| crystal | system | functional | remark | result |
|---|---|---|---|---|
| the reaction Si2Cl6* → 2 SiCl3* on Si-terminated IrSi(011) (axes b < a < c) precovered with 2.5 CH2CHCH2 per nm² | 1.57 nm² cell | RPBE//rev-vdW-DF2 | the barrier may be too high, as the path starts above the reactants' lowest state; the barrier may be too low, as DFT didn't follow the whole path; the reactant is unbound in this method, so this means little | reaction barrier measured from the adsorbed reactant 3.24 eV |
| clean monoclinic HfO2(001) | ordered monolayer of the phosphonic acid C6H6F9O3P (R-PO(OH)2 → RPO3H* + H*, R = 1H,1H,2H,2H-perfluorohexyl, H* on a surface anion), packing density 3.79 molecules/nm², 1 per supercell | rev-vdW-DF2 | - | total number of gauche linkages in the tails 0 per cell; mean number of adsorbate–substrate bonds 3 per molecule; average adsorbate–substrate bond length d(O–Hf) 2.30 Å |
| wurtzite gallium nitride | O on the N site neighboring the N vacancy, charge +1, spin 1/2, about Cs symmetry, nucleus: Ga with 3 N at 1.94 to 1.98 Å, 2.91 Å from the atom with the most spin | DD-PBE0 on HSE06 geometries | - | nuclear quadrupole coupling constant (NQCC) of gallium-69 33.5 MHz; N↑ − N↓ in the atom's Voronoi cell 0.054 electrons |
| In-Ga-Zn oxide (amorphous, 1:3:6 metal atomic ratio) | O atom (bonded to 1 In, 1 Ga and 1 Zn; 2.86 Å from the defect) at an O vacancy with one H 3.6 Å away (charge -1; as H on metal; the missing O was bonded to 4 Zn; the metals nearest to the vacant site are Zn at 1.6 Å, In at 1.6 Å, Zn at 1.9 Å, Zn at 3.3 Å and Zn at 3.5 Å) | HSE06 on r²SCAN geometries | such values missed their lab check; a learned potential made the glass; metals trap two of the electrons, and in HSE06 such forms are almost never as stable as charge +1 | electric quadrupole coupling constant C_Q of the O-17 nucleus 4.92 MHz |
| cubic yttrium oxide | Al on the Y site neighboring an O interstitial, lowest formation energy configuration for each q | HSE06 | not checked against measurements | formation energy relative to the unstrained crystal at -1.5% hydrostatic volume strain, charge +2, Fermi energy at the valence band edge -48 meV; formation energy relative to the unstrained crystal at +1.5% hydrostatic volume strain, charge +2, Fermi energy at the valence band edge 39 meV; ΔEf at -2% biaxial strain in the (001) plane, lowest-energy defect orientation, q = +2, EF = E_VBM -295 meV; ΔEf at +2% biaxial strain in the (001) plane, lowest-energy defect orientation, q = +2, EF = E_VBM 8 meV; ΔE_form (-1% strain, uniaxial stress ∥ [110], q = +2, EF at VBM, most stable orientation) -89 meV; ΔE_form (+1% strain, uniaxial stress ∥ [110], q = +2, EF at VBM, most stable orientation) -25 meV |
| amorphous Ga-Zn mixed oxide with a molar Ga-to-Zn ratio of 5:1 | O atom (bonded to 3 Ga; 3.23 Å from the defect) at an O vacancy (charge 0; the missing O was bonded to 3 Ga; nearest metals Ga at 1.4 Å, Ga at 1.6 Å, Ga at 2.6 Å, Ga at 3.3 Å and Ga at 3.3 Å) | HSE06 on r²SCAN geometries | such values missed their lab check; a learned potential made the glass; includes a lasting rearrangement of the glass | electric quadrupole coupling constant C_Q of the O-17 nucleus 5.71 MHz |
| Ni at the Rh(111)/bcc Ta(110) coincidence interface | interfacial solute density of one atom per 0.75 nm², 6:5 surface cells in coincidence at 19.5°, tantalum layer strained by -0.4% and -2.4% | PBEsol | the same calculation in r2SCAN missed its lab check; an idealized interface, with no sites tried inside the Ta; the conductor would break within itself first | Rice-Wang change in work of separation per solute atom, solute on the Rh fracture surface (negative if embrittling) 0.04 eV |
| 4H-silicon carbide | B on the C site neighboring Mg on the Si site, kk configuration on the C and Si sublattices, M = 2 μ_B (q = +1) and 1 μ_B (q = 0), metastable structure at q = 0 | HISS | one charge is never the lowest (negative U); from an extrapolated curve; such barriers missed their lab check, and real ones can be far lower | electron capture barrier Eb (classical, CCD, initial charge state q = +1) 0.23 eV |